Relaxed structures from a DFT study of B substituting for Si at the coincidence interface of tetragonal MoSi2(110) with TiN(001)

They can include metastable forms and reference structures, such as a clean host or a free molecule. Learned potentials proposed many of the starting structures, and made any amorphous part.

A periodic cell (BMo36N48Si71Ti48), relaxed in r2SCAN with the first 42 atoms held:
204
Lattice="9.0347 0 0 -2.2909 11.755 0 0 0 22.8702" pbc="T T T"
N 0.234 2.967 19.016
N 0.354 5.9 19.038
N 3.402 5.889 19.049
N 6.381 5.885 19.012
N 0.542 8.801 19.038
N 3.549 8.817 19.012
N 6.528 8.812 19.049
N 0.661 11.735 19.016
Ti 1.741 4.432 19.087
Ti 7.868 4.49 19.138
Ti 1.939 7.335 19.089
Ti -1.043 7.367 19.089
Ti 2.062 10.212 19.138
Ti -0.845 10.27 19.087
N 3.169 2.986 19.243
N 6.285 2.974 19.232
Ti 4.832 4.366 19.161
Ti 5.098 10.336 19.161
N -2.274 11.716 19.243
N 3.646 11.728 19.232
Ti 4.453 1.367 19.298
Ti 7.768 1.58 19.298
Ti 4.965 7.351 19.362
Ti 1.593 1.473 19.489
Mo 2.753 3.388 21.63
Mo -1.858 11.313 21.63
Si 2.808 0.728 21.701
Si 0.378 2.219 21.701
Mo 7.155 3.436 21.716
Si 0.463 4.779 21.66
Si 2.681 6.054 21.713
Si 7.207 6.079 21.724
Si 2.723 8.623 21.724
Si 7.25 8.648 21.713
Si 0.433 9.923 21.66
Mo 2.775 11.266 21.716
Si 7.232 0.849 21.844
Si 4.989 2.098 21.844
Si 4.942 4.861 21.774
Si 4.988 9.841 21.774
Mo 0.448 7.351 21.876
Mo 4.965 7.351 21.97
Si 6.103 0.143 1.129
Si 1.579 0.161 1.071
Mo 3.838 1.459 1.101
Mo 8.38 1.487 1.101
Si 1.603 2.785 1.07
Si 6.115 2.804 1.129
Si -0.694 4.097 1.081
Si 3.813 4.074 1.079
Mo 1.575 5.362 1.136
Si -0.676 6.7 1.126
Si 1.568 8.001 1.127
Mo -0.683 9.339 1.136
Si 1.586 10.604 1.081
Si 6.113 10.627 1.08
Mo 6.099 5.363 1.166
Si 3.818 6.702 1.173
Si 6.108 7.999 1.174
Mo 3.827 9.338 1.167
Si 2.726 0.821 3.382
Si 7.256 0.832 3.388
Si 0.452 2.125 3.385
Si 4.96 2.115 3.381
Mo 2.711 3.422 3.381
Mo 7.237 3.422 3.387
Si 0.461 4.742 3.385
Si 4.973 4.745 3.386
Si 2.687 6.032 3.402
Si 7.212 6.04 3.401
Mo 0.444 7.35 3.408
Mo 4.961 7.35 3.418
Si 2.711 8.661 3.401
Si 7.235 8.668 3.404
Si 0.426 9.958 3.385
Si 4.949 9.957 3.389
Mo -1.824 11.278 3.382
Mo 2.685 11.279 3.387
Si 1.579 0.167 5.649
Si 6.101 0.158 5.632
Mo 3.838 1.477 5.648
Si 6.111 2.787 5.632
Si -0.684 4.08 5.649
Si 3.82 4.073 5.644
Si 1.568 10.616 5.643
Mo 8.372 1.472 5.655
Si 1.589 2.78 5.655
Mo 1.576 5.384 5.677
Mo 6.097 5.385 5.659
Si -0.673 6.705 5.671
Si 3.84 6.703 5.677
Si 1.555 7.994 5.672
Si 6.078 7.997 5.678
Mo -0.692 9.315 5.678
Mo 3.822 9.315 5.66
Si 6.101 10.63 5.655
Si 2.731 0.812 7.927
Si 7.255 0.839 7.888
Si 4.949 2.108 7.884
Mo 7.235 3.409 7.889
Si 0.463 4.732 7.947
Si 4.959 4.755 7.89
Si 7.218 6.048 7.939
Mo 4.955 7.347 7.924
Si 2.693 8.655 7.934
Si 4.956 9.946 7.894
Mo -1.819 11.306 7.948
Mo 2.672 11.294 7.883
Si 0.452 2.139 8.015
Mo 2.692 3.399 7.951
Si 2.68 6.022 7.99
Mo 0.443 7.343 7.957
Si 7.234 8.675 7.997
Si 0.405 9.967 7.961
Si 6.129 0.1 10.015
Si 6.046 2.857 10.02
Mo 6.082 5.376 10.044
Mo 3.827 9.327 10.036
B 1.955 2.821 10.134
Si -0.745 4.117 10.119
Si 3.838 4.059 10.092
Si 1.627 10.581 10.125
Si 6.074 10.635 10.109
Si 1.513 0.561 10.198
Mo 3.892 1.471 10.204
Mo 8.21 1.493 10.241
Si 3.8 6.761 10.217
Si 6.1 7.943 10.222
Mo -0.688 9.401 10.247
Mo 1.583 5.202 10.254
Si -0.669 6.732 10.259
Si 1.55 7.99 10.26
Ti 0.312 3.017 12.329
Ti 0.612 11.688 12.417
Ti 0.066 0.024 12.589
N 4.523 1.422 12.58
N 7.71 1.534 12.581
Ti 3.131 2.931 12.589
Ti 6.393 3.078 12.625
N 1.789 4.506 12.64
N -0.883 10.201 12.649
Ti 3.565 11.638 12.613
Ti 3.421 5.849 12.68
Ti 6.428 5.99 12.726
Ti 3.511 8.719 12.729
Ti 6.521 8.858 12.679
N 1.598 1.503 12.811
N 4.799 4.378 12.806
N 7.88 4.442 12.799
Ti 0.348 5.899 12.831
N -1.078 7.347 12.85
Ti 0.551 8.796 12.833
N 2.08 10.256 12.816
N 5.141 10.332 12.821
N 1.984 7.356 12.852
N 4.971 7.353 12.892
N 0.001 0.014 14.812
N 2.995 0.011 14.825
N 6.017 0.028 14.823
Ti 1.595 1.478 14.796
Ti 4.601 1.476 14.786
Ti 7.63 1.476 14.782
N 0.199 2.94 14.842
N 3.195 2.939 14.811
N 6.212 2.924 14.821
Ti 4.812 4.391 14.836
N 3.383 5.863 14.843
N 6.388 5.867 14.844
N 3.552 8.837 14.847
N 6.556 8.842 14.844
Ti 5.124 10.317 14.844
Ti 1.789 4.392 14.886
Ti 7.797 4.375 14.856
N 0.37 5.881 14.861
Ti -1.074 7.349 14.903
Ti 1.977 7.353 14.905
Ti 4.969 7.353 14.869
N 0.532 8.823 14.862
Ti -0.889 10.315 14.875
Ti 2.148 10.325 14.862
Ti -0.004 0.027 17.002
Ti 3.014 0.048 17.01
Ti 6.01 0.031 17.024
N 1.595 1.474 17
N 4.604 1.479 17.038
N 7.621 1.47 17.038
Ti 0.179 2.9 17.012
Ti 3.194 2.92 16.998
Ti 6.212 2.917 17.016
N 1.79 4.405 16.994
N 4.795 4.388 17.036
N 7.81 4.4 17.018
Ti 0.365 5.871 16.955
Ti 3.416 5.888 17.014
Ti 6.368 5.889 17.005
N 1.961 7.343 17.013
N -1.063 7.359 17.013
N 4.967 7.351 17.02
Ti 0.532 8.831 16.957
Ti 3.568 8.816 17.005
Ti 6.517 8.814 17.016
N -0.891 10.299 16.992
N 2.124 10.304 17.02
N 5.14 10.315 17.038

A periodic cell (BMo36N48Si71Ti48), relaxed in r2SCAN with the first 42 atoms held:
204
Lattice="9.0347 0 0 -2.2909 11.755 0 0 0 22.8702" pbc="T T T"
N 0.234 2.967 19.016
N 0.354 5.9 19.038
N 3.402 5.889 19.049
N 6.381 5.885 19.012
N 0.542 8.801 19.038
N 3.549 8.817 19.012
N 6.528 8.812 19.049
N 0.661 11.735 19.016
Ti 1.741 4.432 19.087
Ti 7.868 4.49 19.138
Ti 1.939 7.335 19.089
Ti -1.043 7.367 19.089
Ti 2.062 10.212 19.138
Ti -0.845 10.27 19.087
N 3.169 2.986 19.243
N 6.285 2.974 19.232
Ti 4.832 4.366 19.161
Ti 5.098 10.336 19.161
N -2.274 11.716 19.243
N 3.646 11.728 19.232
Ti 4.453 1.367 19.298
Ti 7.768 1.58 19.298
Ti 4.965 7.351 19.362
Ti 1.593 1.473 19.489
Mo 2.753 3.388 21.63
Mo -1.858 11.313 21.63
Si 2.808 0.728 21.701
Si 0.378 2.219 21.701
Mo 7.155 3.436 21.716
Si 0.463 4.779 21.66
Si 2.681 6.054 21.713
Si 7.207 6.079 21.724
Si 2.723 8.623 21.724
Si 7.25 8.648 21.713
Si 0.433 9.923 21.66
Mo 2.775 11.266 21.716
Si 7.232 0.849 21.844
Si 4.989 2.098 21.844
Si 4.942 4.861 21.774
Si 4.988 9.841 21.774
Mo 0.448 7.351 21.876
Mo 4.965 7.351 21.97
Si 1.568 0.173 1.065
Si 6.091 0.154 1.123
Mo 3.825 1.471 1.092
Mo 8.368 1.499 1.093
Si 1.592 2.796 1.066
Si 6.103 2.815 1.124
Si -0.705 4.109 1.077
Si 3.802 4.086 1.077
Mo 1.562 5.374 1.128
Si -0.69 6.71 1.123
Si 1.555 8.012 1.126
Mo -0.697 9.35 1.126
Si 1.572 10.614 1.077
Si 6.101 10.638 1.074
Mo 6.087 5.374 1.159
Si 3.805 6.713 1.168
Si 6.096 8.011 1.173
Mo 3.814 9.348 1.157
Si 2.704 0.843 3.368
Si 7.232 0.852 3.37
Si 0.431 2.148 3.37
Si 4.939 2.138 3.371
Mo 2.691 3.444 3.366
Mo 7.215 3.442 3.373
Si 0.436 4.764 3.377
Si 4.952 4.769 3.383
Si 2.664 6.055 3.396
Si 7.188 6.062 3.399
Mo 0.418 7.371 3.393
Mo 4.938 7.371 3.405
Si 2.686 8.68 3.391
Si 7.21 8.687 3.396
Si 0.4 9.977 3.38
Si 4.928 9.976 3.376
Mo -1.847 11.3 3.365
Mo 2.662 11.301 3.369
Si 1.553 0.194 5.62
Si 6.071 0.187 5.61
Mo 3.809 1.508 5.626
Mo 8.339 1.502 5.628
Si 1.559 2.815 5.628
Si 6.08 2.822 5.622
Si -0.723 4.12 5.634
Si 3.788 4.111 5.635
Mo 6.065 5.412 5.647
Mo 3.787 9.352 5.628
Si 1.536 10.646 5.62
Si 6.066 10.65 5.637
Mo 1.536 5.412 5.651
Si -0.72 6.734 5.676
Si 3.806 6.733 5.679
Si 1.51 8.017 5.651
Si 6.047 8.028 5.674
Mo -0.733 9.347 5.66
Si 2.703 0.855 7.902
Si 7.23 0.881 7.856
Si 0.401 2.178 7.917
Si 4.914 2.155 7.87
Mo 2.657 3.436 7.91
Mo 7.197 3.451 7.876
Si 0.407 4.795 7.926
Si 4.909 4.798 7.892
Mo 0.381 7.387 7.927
Mo 4.863 7.375 7.861
Si 2.625 8.675 7.853
Si 0.373 9.989 7.915
Si 4.926 9.957 7.876
Mo 2.647 11.335 7.85
Mo -1.849 11.353 7.907
Si 2.632 6.072 7.977
Si 7.133 6.118 7.992
Si 7.168 8.686 8.096
Si 6.103 0.205 9.971
Si 6.024 2.892 10.006
Mo 3.748 9.426 9.995
Si 6.126 10.607 10.023
Si 3.773 4.114 10.096
Si -0.797 4.214 10.121
Mo 6 5.357 10.088
Si 1.587 10.621 10.064
Si 1.53 0.3 10.159
Mo 3.891 1.477 10.198
Mo 8.259 1.556 10.225
Si 1.594 2.767 10.151
Mo 1.496 5.372 10.187
Si 3.818 6.882 10.167
Si 1.503 7.999 10.197
Si -0.868 6.864 10.304
Mo -0.627 9.489 10.253
B 4.934 10.017 11.567
Ti 0.137 0.042 12.547
Ti 0.292 3.009 12.486
Ti 3.479 5.821 12.526
Ti 0.621 11.676 12.455
N 4.532 1.43 12.592
N 7.722 1.506 12.58
Ti 6.398 3.058 12.624
Ti 3.473 11.657 12.642
Ti 3.147 2.915 12.661
N 1.817 4.493 12.689
N -0.884 10.168 12.677
N 1.609 1.469 12.824
N 4.829 4.368 12.81
N 7.887 4.429 12.819
Ti 0.391 5.897 12.847
Ti 6.456 5.917 12.775
N 5.03 7.343 12.848
Ti 3.498 8.654 12.775
Ti 6.634 8.722 12.83
Ti 0.578 8.79 12.827
N 2.08 10.231 12.823
N -1.024 7.319 12.871
N 2.006 7.327 12.861
N 5.191 10.347 12.886
N 0.018 0.006 14.821
N 3.008 0.002 14.834
N 6.021 0.016 14.826
Ti 7.633 1.45 14.786
Ti 1.596 1.468 14.818
Ti 4.62 1.48 14.831
N 0.21 2.931 14.832
N 3.205 2.928 14.827
N 6.224 2.915 14.828
Ti 4.815 4.384 14.842
Ti 1.839 4.418 14.884
Ti 7.805 4.353 14.878
N 0.39 5.864 14.873
N 3.405 5.852 14.851
N 6.403 5.852 14.862
Ti -1.041 7.332 14.933
Ti 1.997 7.332 14.922
Ti 4.957 7.307 14.869
N 0.551 8.813 14.87
N 3.565 8.82 14.864
N 6.579 8.819 14.862
Ti -0.868 10.309 14.888
Ti 2.158 10.304 14.872
Ti 5.159 10.321 14.9
Ti 0.009 0.027 17.019
Ti 3.018 0.043 17.013
Ti 6.013 0.027 17.023
N 1.601 1.471 17.007
N 4.613 1.475 17.049
N 7.628 1.465 17.04
Ti 0.182 2.894 17.014
Ti 3.2 2.916 16.995
Ti 6.226 2.916 17.035
N 1.8 4.402 17.003
N 4.801 4.384 17.042
N 7.817 4.394 17.026
Ti 0.372 5.866 16.962
Ti 3.431 5.888 17.035
Ti 6.375 5.883 17.006
N 1.971 7.338 17.02
N 4.975 7.348 17.021
N -1.049 7.353 17.028
Ti 0.545 8.831 16.969
Ti 3.574 8.804 16.998
Ti 6.529 8.805 16.996
N -0.882 10.294 17
N 2.131 10.298 17.025
N 5.144 10.307 17.042

A periodic cell (BMo36N48Si71Ti48), relaxed in r2SCAN with the first 42 atoms held:
204
Lattice="9.0347 0 0 -2.2909 11.755 0 0 0 22.8702" pbc="T T T"
N 0.234 2.967 19.016
N 0.354 5.9 19.038
N 3.402 5.889 19.049
N 6.381 5.885 19.012
N 0.542 8.801 19.038
N 3.549 8.817 19.012
N 6.528 8.812 19.049
N 0.661 11.735 19.016
Ti 1.741 4.432 19.087
Ti 7.868 4.49 19.138
Ti 1.939 7.335 19.089
Ti -1.043 7.367 19.089
Ti 2.062 10.212 19.138
Ti -0.845 10.27 19.087
N 3.169 2.986 19.243
N 6.285 2.974 19.232
Ti 4.832 4.366 19.161
Ti 5.098 10.336 19.161
N -2.274 11.716 19.243
N 3.646 11.728 19.232
Ti 4.453 1.367 19.298
Ti 7.768 1.58 19.298
Ti 4.965 7.351 19.362
Ti 1.593 1.473 19.489
Mo 2.753 3.388 21.63
Mo -1.858 11.313 21.63
Si 2.808 0.728 21.701
Si 0.378 2.219 21.701
Mo 7.155 3.436 21.716
Si 0.463 4.779 21.66
Si 2.681 6.054 21.713
Si 7.207 6.079 21.724
Si 2.723 8.623 21.724
Si 7.25 8.648 21.713
Si 0.433 9.923 21.66
Mo 2.775 11.266 21.716
Si 7.232 0.849 21.844
Si 4.989 2.098 21.844
Si 4.942 4.861 21.774
Si 4.988 9.841 21.774
Mo 0.448 7.351 21.876
Mo 4.965 7.351 21.97
Si 6.101 0.137 1.127
Si 1.577 0.156 1.068
Mo 3.836 1.454 1.099
Mo 8.378 1.482 1.101
Si 1.601 2.78 1.07
Si 6.112 2.799 1.128
Si -0.697 4.093 1.081
Si 3.811 4.069 1.079
Mo 1.572 5.357 1.136
Si -0.679 6.694 1.126
Si 1.565 7.995 1.127
Mo -0.686 9.333 1.136
Si 1.583 10.599 1.08
Si 6.111 10.622 1.079
Mo 6.096 5.358 1.167
Si 3.816 6.696 1.172
Si 6.106 7.993 1.174
Mo 3.824 9.332 1.165
Si 2.722 0.811 3.377
Si 7.25 0.822 3.381
Si 0.447 2.116 3.381
Si 4.956 2.106 3.381
Mo 2.708 3.413 3.379
Mo 7.232 3.412 3.388
Si 0.455 4.733 3.384
Si 4.969 4.736 3.389
Si 2.682 6.022 3.403
Si 7.204 6.028 3.409
Mo 0.437 7.339 3.408
Mo 4.956 7.34 3.418
Si 2.706 8.65 3.398
Si 7.23 8.657 3.401
Si 0.422 9.947 3.382
Si 4.944 9.945 3.385
Mo -1.83 11.269 3.378
Mo 2.681 11.269 3.385
Si 1.575 0.149 5.639
Si 6.096 0.144 5.632
Mo 3.832 1.461 5.642
Si 1.587 2.769 5.637
Si 6.105 2.779 5.635
Si 1.565 10.602 5.637
Si 6.093 10.611 5.642
Mo 8.365 1.46 5.652
Si -0.697 4.07 5.651
Si 3.816 4.062 5.653
Mo 1.567 5.369 5.674
Mo 6.086 5.369 5.669
Si -0.683 6.688 5.677
Si 3.834 6.686 5.678
Si 1.548 7.978 5.669
Si 6.071 7.979 5.678
Mo -0.699 9.299 5.672
Mo 3.817 9.299 5.657
Si 2.724 0.799 7.922
Si 7.253 0.825 7.9
Si 0.428 2.116 7.947
Si 4.947 2.08 7.87
Mo 2.705 3.394 7.943
Mo 7.224 3.398 7.903
Mo 4.95 7.325 7.926
Si 2.69 8.636 7.932
Si 0.411 9.94 7.938
Si 4.95 9.927 7.888
Mo -1.826 11.279 7.926
Mo 2.672 11.274 7.878
Si 0.458 4.723 7.954
Si 4.911 4.719 7.964
Si 2.67 6.009 7.984
Si 7.189 6.02 7.962
Mo 0.431 7.327 7.953
Si 7.225 8.648 7.988
B 3.837 3.883 9.89
Si 6.127 0.093 10.019
Si 5.954 2.865 10.015
Mo 3.829 9.312 10.034
Si -0.785 4.113 10.15
Mo 6.011 5.328 10.093
Si 1.626 10.554 10.122
Si 6.066 10.608 10.114
Si 1.517 0.237 10.174
Mo 3.898 1.447 10.186
Mo 8.273 1.489 10.234
Si 1.702 2.716 10.168
Mo 1.602 5.254 10.241
Si -0.676 6.678 10.25
Si 3.78 6.727 10.19
Si 6.089 7.916 10.227
Mo -0.682 9.367 10.209
Si 1.547 7.968 10.258
Ti 0.297 3.029 12.436
Ti 0.621 11.7 12.441
Ti 0.065 0.022 12.615
N 4.54 1.442 12.573
N 7.707 1.532 12.586
Ti 3.156 2.953 12.567
Ti 6.38 3.078 12.604
N 1.822 4.529 12.635
Ti 3.579 11.65 12.639
Ti 3.448 5.86 12.673
Ti 6.447 5.999 12.746
Ti 3.517 8.735 12.737
Ti 6.528 8.867 12.7
N -0.884 10.211 12.707
N 1.61 1.494 12.82
N 4.816 4.404 12.784
N 7.875 4.465 12.807
Ti 0.365 5.922 12.822
Ti 0.551 8.812 12.841
N 2.087 10.268 12.812
N 5.146 10.338 12.823
N -1.065 7.366 12.851
N 1.993 7.373 12.851
N 4.978 7.37 12.893
N 0.004 0.024 14.823
N 3.003 0.021 14.83
N 6.021 0.035 14.826
Ti 1.608 1.49 14.79
Ti 4.614 1.496 14.79
Ti 7.627 1.479 14.781
N 3.203 2.949 14.801
N 6.218 2.934 14.823
N 0.206 2.95 14.822
Ti 4.824 4.404 14.836
N 3.395 5.875 14.845
Ti 1.812 4.413 14.867
Ti 7.796 4.383 14.853
N 0.379 5.888 14.858
N 6.396 5.878 14.852
Ti -1.063 7.358 14.907
Ti 1.984 7.362 14.906
Ti 4.97 7.358 14.869
N 0.54 8.832 14.867
N 3.556 8.846 14.852
N 6.559 8.847 14.852
Ti -0.889 10.316 14.889
Ti 2.149 10.334 14.864
Ti 5.13 10.322 14.856
Ti -0.001 0.03 17.006
Ti 6.014 0.036 17.018
Ti 3.016 0.054 17.013
N 1.598 1.48 16.997
N 4.606 1.484 17.039
N 7.624 1.476 17.04
Ti 0.182 2.905 17.011
Ti 3.2 2.929 16.998
Ti 6.216 2.921 17.024
N 1.795 4.409 16.989
N 4.797 4.392 17.033
N 7.814 4.404 17.015
Ti 0.373 5.877 16.957
Ti 3.417 5.89 17.016
Ti 6.371 5.892 17.005
N 1.965 7.348 17.014
N -1.059 7.361 17.015
N 4.97 7.355 17.022
Ti 0.534 8.834 16.959
Ti 3.568 8.816 17.007
Ti 6.52 8.817 17.018
N -0.889 10.303 17.002
N 2.126 10.308 17.022
N 5.142 10.318 17.042

A periodic cell (BMo36N48Si71Ti48), relaxed in r2SCAN with the first 42 atoms held:
204
Lattice="9.0347 0 0 -2.2909 11.755 0 0 0 22.8702" pbc="T T T"
N 0.234 2.967 19.016
N 0.354 5.9 19.038
N 3.402 5.889 19.049
N 6.381 5.885 19.012
N 0.542 8.801 19.038
N 3.549 8.817 19.012
N 6.528 8.812 19.049
N 0.661 11.735 19.016
Ti 1.741 4.432 19.087
Ti 7.868 4.49 19.138
Ti 1.939 7.335 19.089
Ti -1.043 7.367 19.089
Ti 2.062 10.212 19.138
Ti -0.845 10.27 19.087
N 3.169 2.986 19.243
N 6.285 2.974 19.232
Ti 4.832 4.366 19.161
Ti 5.098 10.336 19.161
N -2.274 11.716 19.243
N 3.646 11.728 19.232
Ti 4.453 1.367 19.298
Ti 7.768 1.58 19.298
Ti 4.965 7.351 19.362
Ti 1.593 1.473 19.489
Mo 2.753 3.388 21.63
Mo -1.858 11.313 21.63
Si 2.808 0.728 21.701
Si 0.378 2.219 21.701
Mo 7.155 3.436 21.716
Si 0.463 4.779 21.66
Si 2.681 6.054 21.713
Si 7.207 6.079 21.724
Si 2.723 8.623 21.724
Si 7.25 8.648 21.713
Si 0.433 9.923 21.66
Mo 2.775 11.266 21.716
Si 7.232 0.849 21.844
Si 4.989 2.098 21.844
Si 4.942 4.861 21.774
Si 4.988 9.841 21.774
Mo 0.448 7.351 21.876
Mo 4.965 7.351 21.97
Si 6.106 0.142 1.127
Si 1.583 0.161 1.069
Mo 3.842 1.457 1.097
Mo 8.383 1.487 1.098
Si 1.609 2.785 1.077
Si 6.117 2.803 1.13
Si -0.691 4.097 1.081
Si 3.818 4.073 1.082
Mo 1.578 5.362 1.133
Si -0.674 6.698 1.129
Si 1.571 7.999 1.127
Mo -0.68 9.338 1.132
Si 1.588 10.603 1.081
Si 6.116 10.626 1.079
Mo 6.102 5.362 1.165
Si 3.821 6.699 1.174
Si 6.112 7.997 1.172
Mo 3.83 9.337 1.162
Si 2.734 0.822 3.38
Si 7.259 0.83 3.379
Si 0.46 2.125 3.379
Si 4.965 2.118 3.386
Mo 2.721 3.422 3.377
Mo 7.243 3.422 3.384
Si 0.469 4.74 3.384
Si 4.977 4.741 3.399
Si 2.696 6.027 3.405
Si 7.214 6.035 3.411
Mo 0.449 7.348 3.402
Mo 4.968 7.348 3.414
Si 2.717 8.657 3.397
Si 7.242 8.664 3.399
Si 0.434 9.956 3.381
Si 4.956 9.954 3.383
Mo -1.818 11.276 3.374
Mo 2.692 11.277 3.381
Si 1.592 0.162 5.637
Si 6.108 0.161 5.631
Mo 3.85 1.475 5.641
Mo 8.38 1.467 5.638
Si 1.609 2.784 5.629
Si 6.115 2.792 5.636
Si -0.681 4.08 5.641
Si 1.581 10.616 5.637
Si 6.107 10.623 5.638
Si 3.863 4.092 5.729
Mo 1.589 5.383 5.665
Mo 6.093 5.378 5.678
Si -0.662 6.698 5.669
Si 3.852 6.696 5.675
Si 1.57 7.987 5.667
Si 6.086 7.989 5.674
Mo -0.681 9.311 5.665
Mo 3.834 9.312 5.652
Si 2.749 0.816 7.92
Si 7.264 0.841 7.882
Si 0.443 2.136 7.92
Si 4.954 2.17 7.878
Mo 2.693 3.392 7.91
Mo 7.241 3.408 7.877
Si 0.477 4.745 7.929
B 5.073 4.873 7.92
Si 7.204 6.018 7.905
Mo 0.463 7.342 7.939
Mo 4.971 7.322 7.916
Si 2.719 8.64 7.928
Si 4.971 9.932 7.883
Si 0.433 9.951 7.93
Mo -1.809 11.29 7.923
Mo 2.69 11.294 7.879
Si 2.765 5.976 7.969
Si 7.253 8.651 7.976
Si 3.911 4.109 9.936
Si 6.151 0.107 10.011
Si 6.08 2.838 10.009
Mo 6.088 5.36 9.983
Mo 3.851 9.325 10.037
Si -0.744 4.129 10.106
Si 1.649 10.567 10.115
Si 6.085 10.623 10.101
Si 1.549 0.236 10.162
Mo 3.927 1.447 10.219
Mo 8.302 1.502 10.22
Si 1.661 2.706 10.162
Mo 1.59 5.289 10.221
Si -0.65 6.697 10.22
Si 3.824 6.751 10.215
Si 6.125 7.915 10.211
Si 1.567 7.981 10.238
Mo -0.664 9.386 10.211
Ti 0.28 3.016 12.451
Ti 0.615 11.693 12.455
Ti 0.057 0.019 12.616
N 4.525 1.43 12.582
N 7.696 1.525 12.586
Ti 3.131 2.938 12.603
Ti 6.357 3.067 12.621
Ti 3.562 11.636 12.625
N 1.793 4.512 12.671
Ti 3.404 5.853 12.712
Ti 6.414 5.985 12.714
Ti 3.502 8.723 12.727
Ti 6.509 8.856 12.664
N -0.894 10.199 12.691
N 1.594 1.478 12.825
N 4.783 4.381 12.809
N 7.848 4.451 12.801
Ti 0.344 5.906 12.826
N -1.088 7.348 12.849
N 1.972 7.36 12.849
Ti 0.543 8.8 12.834
N 2.073 10.254 12.81
N 5.133 10.33 12.822
N 4.962 7.353 12.888
N 2.992 0.01 14.827
N 6.012 0.026 14.827
N 9.028 0.013 14.821
Ti 1.593 1.474 14.799
Ti 4.603 1.483 14.793
Ti 7.617 1.472 14.79
N 0.191 2.941 14.824
N 3.19 2.938 14.816
N 6.205 2.925 14.824
Ti 4.812 4.394 14.848
N 3.378 5.867 14.848
N 6.38 5.869 14.842
N 3.546 8.836 14.847
N 6.548 8.839 14.845
Ti 5.121 10.313 14.847
Ti 1.789 4.398 14.883
Ti 7.783 4.38 14.855
N 0.363 5.881 14.859
Ti -1.084 7.348 14.903
Ti 1.968 7.356 14.908
Ti 4.966 7.355 14.867
N 0.527 8.823 14.863
Ti -0.901 10.301 14.884
Ti 2.143 10.327 14.862
Ti 3.01 0.048 17.011
Ti 6.009 0.031 17.023
Ti 9.028 0.025 17.003
N 1.592 1.474 17
N 4.601 1.479 17.04
N 7.618 1.47 17.041
Ti 0.175 2.901 17.011
Ti 3.191 2.922 17.003
Ti 6.212 2.919 17.02
N 1.787 4.405 16.996
N 4.792 4.389 17.039
N 7.807 4.4 17.018
Ti 0.362 5.871 16.956
Ti 3.414 5.89 17.012
Ti 6.365 5.889 17.006
N 1.958 7.344 17.015
N -1.065 7.359 17.013
N 4.965 7.352 17.021
Ti 0.529 8.83 16.957
Ti 3.564 8.815 17.006
Ti 6.513 8.812 17.02
N -0.895 10.298 17
N 2.121 10.303 17.02
N 5.137 10.314 17.04
